Calculated properties

r²SCAN predicts that W at the Σ11 (113)[1-10] symmetric tilt grain boundary of fcc Cu (one solute per 0.85 nm² of boundary area) (remark: not checked against measurements) has a free-surface segregation energy from a substitutional site in bulk Cu (negative if bound) (solute left where the cleavage finds it) of 1.13 eV.